Sc₅C(112̄0) (R3̄m, rhombohedral), 6.5 Å thin film | r²SCAN+D3(BJ) (remark: doubtful: it includes the strain energy of another functional's geometry) | surface energy γ: 1.7 J m-2
Ta₂Mo₂S₅Se₃ (P3m1, trigonal) | r²SCAN+D3(BJ) | density of electronic states g(E) within roughly 0.4 eV on either side of the Fermi level: 0.351 states/eV per atom
Mg₂SiO₄ (magnesium orthosilicate) (P3̄m1, trigonal), Bi-for-Si substitution, 1/6 substitution | DFT-HSE06 | calculated largest gap near EF: 2.932 eV | calculated HOMO-LUMO energy gap ΔEHL: 1.606 eV | net spin magnetisation per cell: 1 μB | maximum site-projected spin moment: 0.294 μB; vs experiment: undoped Mg2SiO4 (forsterite, Pnma): band gap 8.8 eV
ScSeS(010) (P1̄, triclinic), 9.6 Å thin film | r²SCAN+SOC | E_vac − E_VBM: 5.9 eV
In₅AlN₄As₂ (P3m1, trigonal), neutral N vacancy (site 1 of 4), 36-atom supercell, elemental reference states | r²SCAN+D4 | formation energy: 1.0 eV
MgCd₂Cl₆, neutral Cl vacancy (next to 1 Cd and 2 Mg) in a sheet, simulation box of 27 atoms | DFT-r2SCAN (remark: doubtful) | E_vac − E_VBM: 5.3 eV
Ba₂ZnSi₂SO₆ (P1, triclinic), near pair | DFT-HSE06 | cell length a: 6.900 Å | cell parameter along the b axis: 7.085 Å | unit-cell edge length c: 9.001 Å | shortest S–S distance: 3.248 Å
NiPtBi₂O₈ (P2/m, monoclinic), Sb-for-Bi substitution, 1/4 substitution | DFT-PBEsol | density of electronic states g(E) within roughly 0.4 eV on either side of the Fermi level: 0.340 states/eV per atom | near-EF spin polarization: -7.69 % | net spin magnetisation per cell: 2.572 μB | maximum site-projected spin moment: 0.961 μB
MgY2Sc (P4mm), (110) surface, 7.4 Å film | SCAN+rVV10 | calculated VBM–CBM gap: 0.0 eV
Sr₂RhGa₆, thin (101̄0)-oriented layer, about 10 Å thick, orientation given in the ordered crystal's axes, with aluminum in place of the outermost gallium | DFT-r2SCAN | density of electronic states g(E) within roughly 0.2 eV on either side of the Fermi level: 0.415 states/eV per atom
V₅GaGe₂ (I4/mcm, tetragonal) | DFT-PBEsol | atomic volume: 13 Å3/atom
InSnSb(112̄0) (P3m1, trigonal), 8.6 Å thin film | r²SCAN+SOC | vacuum work function: 4.2 eV